Crystal	Case	Functional	Remark	Result
CH3O on Ni-terminated delta-Ni2Si(100), cell setting b < a < c	slab cell with a surface area of 1.05 nm²	r2SCAN+rVV10//rev-vdW-DF2	not checked against measurements; the surface itself rearranges; at best metastable in rev-vdW-DF2	mean formation energy per adsorbate (11.5 per nm², against CH4(g), H2O(g) and H2(g)) 1.13 eV
layer of fluorine atoms adsorbed on the silicon-terminated (021) face of ZrSi2 (indexed with c < a < b)	slab cell with a surface area of 0.92 nm²	rev-vdW-DF2	not checked against measurements; the surface itself rearranges; may be far too high, as forms that rebuild the surface were set aside	mean formation energy per adsorbate (15.3 per nm², against F2(g)) -4.02 eV; mean formation energy per adsorbate (17.5 per nm², against F2(g)) -3.96 eV; mean formation energy per adsorbate (18.6 per nm², against F2(g)) -3.92 eV
(CH3)3CN adsorbed on Si-terminated tetragonal MoSi2(112)	slab cell with a surface area of 1.65 nm²	optB88-vdW//rev-vdW-DF2	not checked against measurements	mean formation energy per adsorbate (0.6 per nm², against CH4(g), NH3(g) and H2(g)) 1.60 eV; mean formation energy per adsorbate (1.2 per nm², against CH4(g), NH3(g) and H2(g)) 1.59 eV; mean formation energy per adsorbate (1.8 per nm², against CH4(g), NH3(g) and H2(g)) 1.65 eV; mean formation energy per adsorbate (2.4 per nm², against CH4(g), NH3(g) and H2(g)) 1.66 eV; mean formation energy per adsorbate (3.0 per nm², against CH4(g), NH3(g) and H2(g)) 1.91 eV; mean formation energy per adsorbate (3.6 per nm², against CH4(g), NH3(g) and H2(g)) 2.14 eV
adlayer of TiCp on Al-terminated γ-TiAl(110)	slab cell with a surface area of 1.83 nm²	RPBE//rev-vdW-DF2	not checked against measurements; at best metastable in rev-vdW-DF2; a forced packing, past saturation	mean formation energy per adsorbate (4.9 per nm², against Ti(s), CH4(g) and H2(g)) 6.45 eV
Pt adlayer on PtSi(011) with Si termination, indexed with b < a < c	slab cell with a surface area of 1.58 nm²	r2SCAN+rVV10//rev-vdW-DF2	not checked against measurements; lies above a mixture of thinner and denser layers in rev-vdW-DF2	mean formation energy per adsorbate (2.5 per nm², against Pt(s)) 0.23 eV
CH* on Ru/Si-terminated RuSi(110) (CsCl-type)	slab cell with a surface area of 0.97 nm²	RPBE//rev-vdW-DF2	not checked against measurements	mean formation energy per adsorbate (1.0 per nm², against CH4(g) and H2(g)) 2.04 eV; mean formation energy per adsorbate (4.1 per nm², against CH4(g) and H2(g)) 1.90 eV; mean formation energy per adsorbate (6.2 per nm², against CH4(g) and H2(g)) 1.90 eV; mean formation energy per adsorbate (8.2 per nm², against CH4(g) and H2(g)) 1.99 eV; mean formation energy per adsorbate (9.3 per nm², against CH4(g) and H2(g)) 2.06 eV; mean formation energy per adsorbate (10.3 per nm², against CH4(g) and H2(g)) 2.12 eV
bromine adatom layer on the aluminum-terminated Al3Ti(110) surface	slab cell with a surface area of 1.4 nm²	rev-vdW-DF2	not checked against measurements	mean formation energy per adsorbate (0.7 per nm², against Br2(g)) -1.98 eV; mean formation energy per adsorbate (2.9 per nm², against Br2(g)) -1.99 eV; mean formation energy per adsorbate (4.3 per nm², against Br2(g)) -1.99 eV
an adlayer of (CH3)3CN on Si-terminated Mo5Si3(110)	1.01 nm² cell	r2SCAN+rVV10//rev-vdW-DF2	not checked against measurements; the surface itself rearranges; a forced packing, past saturation	mean formation energy per adsorbate (5.0 per nm², against CH4(g), NH3(g) and H2(g)) 3.41 eV
iridium (111) surface with adsorbed C2H5	slab cell with a surface area of 1.03 nm²	optB88-vdW//rev-vdW-DF2	-	mean formation energy per adsorbate (6.8 per nm², against CH4(g) and H2(g)) 1.07 eV; mean formation energy per adsorbate (7.8 per nm², against CH4(g) and H2(g)) 1.28 eV; mean formation energy per adsorbate (8.7 per nm², against CH4(g) and H2(g)) 1.58 eV
chlorine adatom layer on the aluminum-terminated RuAl(100) surface	slab cell with a surface area of 1.07 nm²	rev-vdW-DF2	not checked against measurements; a forced packing, past saturation	mean formation energy per adsorbate (14.9 per nm², against Cl2(g)) -1.20 eV
OH adlayer on the Si-terminated CoSi2(111) surface	slab cell with a surface area of 1.12 nm²	RPBE//rev-vdW-DF2	not checked against measurements; lies above a mixture of thinner and denser layers in rev-vdW-DF2	mean formation energy per adsorbate (3.6 per nm², against H2O(g) and H2(g)) -0.53 eV
an adlayer of CH2CHCH2 on Mo(111)	1.2 nm² cell	optB88-vdW//rev-vdW-DF2	-	mean formation energy per adsorbate (0.8 per nm², against CH4(g) and H2(g)) 1.60 eV; mean formation energy per adsorbate (1.7 per nm², against CH4(g) and H2(g)) 1.64 eV; mean formation energy per adsorbate (2.5 per nm², against CH4(g) and H2(g)) 1.63 eV; mean formation energy per adsorbate (3.3 per nm², against CH4(g) and H2(g)) 1.66 eV; mean formation energy per adsorbate (4.2 per nm², against CH4(g) and H2(g)) 1.73 eV; mean formation energy per adsorbate (5.0 per nm², against CH4(g) and H2(g)) 1.98 eV
an adlayer of Cp on Rh(211)	1.07 nm² cell	RPBE//rev-vdW-DF2	not checked against measurements	mean formation energy per adsorbate (0.9 per nm², against CH4(g) and H2(g)) 5.26 eV; mean formation energy per adsorbate (1.9 per nm², against CH4(g) and H2(g)) 5.33 eV; mean formation energy per adsorbate (2.8 per nm², against CH4(g) and H2(g)) 5.71 eV; mean formation energy per adsorbate (3.7 per nm², against CH4(g) and H2(g)) 6.32 eV
C(ads) layer on Ni/Si-terminated NiSi(010) (unit cell with b < a < c)	slab cell with a surface area of 1.16 nm²	RPBE//rev-vdW-DF2	not checked against measurements	mean formation energy per adsorbate (0.9 per nm², against CH4(g) and H2(g)) 2.12 eV; mean formation energy per adsorbate (3.5 per nm², against CH4(g) and H2(g)) 2.10 eV; mean formation energy per adsorbate (5.2 per nm², against CH4(g) and H2(g)) 2.35 eV; mean formation energy per adsorbate (6.9 per nm², against CH4(g) and H2(g)) 2.50 eV
Si/Ti-terminated (131) surface of C54-type TiSi2 with an adsorbed NH2 layer (lattice constants a < b < c)	slab cell with a surface area of 1.11 nm²	RPBE//rev-vdW-DF2	not checked against measurements; lies above a mixture of thinner and denser layers in rev-vdW-DF2	mean formation energy per adsorbate (12.7 per nm², against NH3(g) and H2(g)) 0.22 eV
O adlayer on IrSi(011) with Si termination, indexed with b < a < c	slab cell with a surface area of 1.57 nm²	rev-vdW-DF2	not checked against measurements	mean formation energy per adsorbate (0.6 per nm², against O2(g)) -2.25 eV